First-principles data

With r²SCAN+rVV10, we obtain for C₁₀H₁₄CuIS₂ (space group C2/m, monoclinic) a field gradient Vzz (Cu) of -1.23 ×10²¹ V/m², a field gradient's asymmetry (Cu) of 0.65, a quadrupole coupling size (Cu) of 6.54 MHz, a highest NQR line (Cu) of 3.49 MHz, a field gradient Vzz (S) of -23.0 ×10²¹ V/m² and a field gradient's asymmetry (S) of 0.63. With DFT-r2SCAN, we obtain for BaMgSiS₄ (space group P2₁/m, monoclinic) a hydrostatic bulk modulus of 35.4 GPa. With r²SCAN+U, we obtain for La4NiFe3O12 (space group P-1) a magnetisation of 0.29 T and a spin polarisation at Fermi level of 100 %. With DFT-r2SCAN, we obtain for CoNi2Sn4 (space group C2/m) a unscreened plasma energy of free electrons of 4.68 eV, a least unscreened plasma energy over polarisations of 3.20 eV, a lowest plasmon of 15.38 eV, a sunlight absorbed by an opaque piece of 43 %, a daylight through a 10 nm film of 24 % and a width of hyperbolic range of 0.00 eV.